Relaxed structures from a DFT study of Re on Ag's site at the 1/2⟨110⟩ edge dislocation in Ag (Fm-3m)

They can include metastable forms and reference structures, such as a clean host or a free molecule. Learned potentials proposed many of the starting structures, and made any amorphous part.

The defect in the perfect supercell (Ag287Re), relaxed in PBEsol with the first 48 atoms held:
288
Lattice="22.9323 0 0 11.4661 21.0646 0 0 0 9.93" pbc="T T T"
Ag 5.733 7.022 0
Ag 8.6 7.022 0
Ag 11.466 7.022 0
Ag 14.333 7.022 0
Ag 10.033 2.341 0.828
Ag 18.633 9.362 0.828
Ag 21.499 9.362 0.828
Ag 24.366 9.362 0.828
Ag 21.499 16.384 0.828
Ag 8.6 4.681 1.655
Ag 11.466 4.681 1.655
Ag 20.066 11.703 1.655
Ag 22.932 11.703 1.655
Ag 10.033 0 2.483
Ag 7.166 7.022 2.483
Ag 10.033 7.022 2.483
Ag 12.899 7.022 2.483
Ag 21.499 14.043 2.483
Ag 17.199 9.362 3.31
Ag 20.066 9.362 3.31
Ag 22.932 9.362 3.31
Ag 25.799 9.362 3.31
Ag 10.033 4.681 4.138
Ag 21.499 11.703 4.138
Ag 5.733 7.022 4.965
Ag 8.6 7.022 4.965
Ag 11.466 7.022 4.965
Ag 14.333 7.022 4.965
Ag 10.033 2.341 5.793
Ag 18.633 9.362 5.793
Ag 21.499 9.362 5.793
Ag 24.366 9.362 5.793
Ag 21.499 16.384 5.793
Ag 8.6 4.681 6.62
Ag 11.466 4.681 6.62
Ag 20.066 11.703 6.62
Ag 22.932 11.703 6.62
Ag 10.033 0 7.448
Ag 7.166 7.022 7.448
Ag 10.033 7.022 7.448
Ag 12.899 7.022 7.448
Ag 21.499 14.043 7.448
Ag 17.199 9.362 8.275
Ag 20.066 9.362 8.275
Ag 22.932 9.362 8.275
Ag 25.799 9.362 8.275
Ag 10.033 4.681 9.103
Ag 21.499 11.703 9.103
Ag 8.599 0 0
Ag 11.467 0 0
Ag 17.201 7.019 0
Ag 20.066 7.02 0.001
Ag 22.932 7.02 0.002
Ag 25.797 7.019 0
Ag 17.201 14.044 0
Ag 20.067 14.044 0
Ag 22.933 14.043 0
Ag 25.799 14.043 0.001
Ag 11.45 21.039 0
Ag 31.549 21.036 0.002
Ag 14.327 21.062 0.001
Ag 25.803 21.062 0
Ag 28.672 21.061 0.003
Ag 1.428 2.33 0.828
Ag 4.298 2.339 0.828
Ag 7.165 2.34 0.828
Ag 12.9 2.339 0.828
Ag 15.766 2.339 0.828
Ag 18.638 2.33 0.829
Ag 21.498 2.333 0.83
Ag 7.166 9.364 0.827
Ag 10.033 9.365 0.827
Ag 12.899 9.364 0.827
Ag 15.767 9.36 0.827
Ag 27.23 9.36 0.828
Ag 10.031 16.411 0.803
Ag 12.908 16.38 0.829
Ag 15.766 16.385 0.827
Ag 18.632 16.385 0.827
Ag 24.367 16.384 0.829
Ag 27.235 16.384 0.827
Ag 30.091 16.378 0.83
Ag 11.448 18.726 1.633
Ag 31.554 18.721 1.628
Ag 2.867 4.681 1.655
Ag 5.732 4.68 1.655
Ag 14.333 4.679 1.656
Ag 17.199 4.68 1.657
Ag 20.066 4.676 1.657
Ag 22.931 4.677 1.658
Ag 8.6 11.707 1.653
Ag 11.466 11.707 1.654
Ag 14.335 11.702 1.653
Ag 17.199 11.704 1.655
Ag 25.799 11.704 1.655
Ag 28.665 11.702 1.654
Ag 14.325 18.724 1.653
Ag 17.195 18.725 1.656
Ag 20.064 18.724 1.655
Ag 22.934 18.724 1.655
Ag 25.803 18.723 1.657
Ag 28.674 18.722 1.653
Ag 4.297 0 2.482
Ag 7.164 0 2.482
Ag 12.901 -0.001 2.483
Ag 15.769 -0.002 2.484
Ag 21.499 0.005 2.5
Ag 4.3 7.022 2.484
Ag 15.765 7.021 2.484
Ag 18.633 7.02 2.484
Ag 21.499 7.021 2.483
Ag 24.366 7.021 2.483
Ag 12.9 14.044 2.48
Ag 15.766 14.046 2.482
Ag 18.633 14.044 2.482
Ag 24.366 14.044 2.482
Ag 27.233 14.045 2.482
Ag 30.098 14.043 2.482
Ag 10.033 14.054 2.474
Ag 12.894 21.061 2.486
Ag 30.105 21.059 2.486
Ag 2.865 2.34 3.309
Ag 5.732 2.341 3.311
Ag 8.599 2.341 3.31
Ag 11.467 2.341 3.31
Ag 14.334 2.339 3.311
Ag 17.201 2.338 3.31
Ag 20.065 2.338 3.316
Ag 22.932 2.338 3.316
Ag 5.733 9.363 3.311
Ag 8.599 9.363 3.309
Ag 11.466 9.363 3.309
Ag 14.333 9.363 3.31
Ag 11.465 16.388 3.3
Ag 14.33 16.388 3.312
Ag 17.198 16.385 3.31
Ag 20.066 16.384 3.311
Ag 22.933 16.384 3.311
Ag 25.8 16.384 3.312
Ag 28.668 16.386 3.312
Ag 31.533 16.388 3.301
Ag 4.299 4.68 4.138
Ag 7.166 4.682 4.138
Ag 12.9 4.682 4.138
Ag 15.767 4.679 4.139
Ag 18.633 4.679 4.139
Ag 21.499 4.68 4.141
Ag 24.364 4.68 4.138
Ag 7.168 11.704 4.137
Ag 10.033 11.704 4.135
Ag 12.899 11.704 4.136
Ag 15.765 11.705 4.136
Ag 18.632 11.702 4.138
Ag 24.366 11.702 4.137
Ag 27.233 11.704 4.137
Ag 12.888 18.725 4.14
Ag 15.761 18.725 4.137
Ag 18.631 18.724 4.138
Ag 21.499 18.724 4.138
Ag 24.367 18.724 4.138
Ag 27.237 18.724 4.139
Ag 30.11 18.725 4.139
Ag 32.965 18.725 4.141
Ag 2.865 -0.001 4.964
Ag 5.732 0 4.964
Ag 8.599 0 4.965
Ag 11.466 0 4.965
Ag 14.334 -0.001 4.966
Ag 17.2 7.021 4.965
Ag 20.066 7.021 4.966
Ag 22.933 7.021 4.967
Ag 25.799 7.021 4.965
Ag 8.6 14.046 4.96
Ag 11.467 14.045 4.96
Ag 14.332 14.046 4.966
Ag 17.198 14.045 4.964
Ag 20.065 14.043 4.965
Ag 22.933 14.043 4.965
Ag 25.8 14.043 4.965
Ag 28.667 14.044 4.966
Ag 11.465 21.061 4.978
Ag 28.668 21.062 4.965
Ag 31.533 21.061 4.979
Ag 1.434 2.342 5.794
Ag 4.299 2.34 5.793
Ag 7.166 2.34 5.793
Ag 12.899 2.34 5.793
Ag 15.766 2.338 5.794
Ag 18.632 2.34 5.796
Ag 21.498 2.329 5.802
Ag 7.167 9.363 5.792
Ag 10.033 9.363 5.793
Ag 12.899 9.364 5.792
Ag 15.767 9.363 5.791
Ag 27.232 9.362 5.792
Ag 10.033 16.379 5.778
Ag 12.893 16.388 5.792
Ag 15.763 16.386 5.793
Ag 18.631 16.384 5.793
Ag 24.367 16.384 5.794
Ag 27.235 16.384 5.794
Ag 30.105 16.388 5.792
Ag 2.868 4.682 6.622
Ag 5.733 4.68 6.62
Ag 14.333 4.68 6.62
Ag 17.197 4.682 6.623
Ag 20.066 4.678 6.622
Ag 22.932 4.677 6.622
Ag 8.601 11.707 6.617
Ag 11.466 11.708 6.618
Ag 14.334 11.704 6.619
Ag 17.199 11.705 6.62
Ag 25.8 11.704 6.62
Ag 28.665 11.703 6.62
Ag 11.447 18.726 6.649
Ag 14.324 18.727 6.623
Ag 17.195 18.725 6.619
Ag 20.064 18.724 6.621
Ag 22.934 18.724 6.621
Ag 25.802 18.724 6.62
Ag 28.673 18.725 6.624
Ag 31.549 18.726 6.647
Ag 1.441 0.006 7.447
Ag 4.298 0 7.449
Ag 7.165 0 7.447
Ag 12.9 -0.001 7.449
Ag 15.766 -0.001 7.449
Ag 18.623 0.004 7.448
Ag 4.301 7.024 7.447
Ag 15.765 7.024 7.448
Ag 18.633 7.02 7.449
Ag 21.499 7.019 7.449
Ag 24.366 7.02 7.449
Ag 15.765 14.045 7.447
Ag 18.632 14.045 7.448
Ag 24.367 14.044 7.448
Ag 27.234 14.045 7.448
Ag 10.033 14.051 7.446
Ag 12.894 14.054 7.447
Ag 30.104 14.054 7.448
Ag 32.963 21.037 7.477
Ag 2.867 2.342 8.278
Ag 5.733 2.341 8.275
Ag 8.599 2.341 8.276
Ag 11.465 2.341 8.276
Ag 14.332 2.34 8.275
Ag 17.198 2.341 8.278
Ag 20.067 2.332 8.277
Ag 22.93 2.33 8.278
Ag 5.735 9.365 8.276
Ag 8.6 9.364 8.274
Ag 11.466 9.364 8.274
Ag 14.331 9.365 8.275
Ag 11.449 16.412 8.28
Ag 14.325 16.388 8.273
Ag 17.195 16.387 8.275
Ag 20.065 16.384 8.276
Ag 22.933 16.384 8.276
Ag 25.802 16.385 8.277
Ag 28.673 16.387 8.276
Ag 31.549 16.412 8.279
Ag 4.3 4.682 9.103
Ag 7.167 4.682 9.103
Ag 12.899 4.681 9.103
Ag 15.765 4.681 9.104
Ag 18.634 4.676 9.105
Ag 21.5 4.679 9.105
Ag 24.363 4.676 9.104
Ag 7.168 11.708 9.102
Ag 10.032 11.706 9.1
Ag 12.898 11.709 9.101
Ag 15.767 11.703 9.101
Ag 18.633 11.703 9.102
Ag 24.365 11.702 9.103
Ag 27.232 11.702 9.103
Ag 12.863 18.723 9.107
Ag 15.754 18.725 9.102
Ag 18.63 18.725 9.102
Ag 21.499 18.724 9.103
Ag 24.369 18.724 9.103
Ag 27.244 18.724 9.104
Ag 30.13 18.725 9.101
Re 32.966 18.723 9.105
Ag 5.73 -0.001 9.929
Ag 14.334 14.043 9.927
Ag 28.665 14.043 9.927
Ag 8.602 14.053 9.928
Ag 11.465 14.051 9.929
